Calculated properties

According to r²SCAN, GaPdNaO4 (space group Imma) has a formation enthalpy of -1.40 eV atom⁻¹.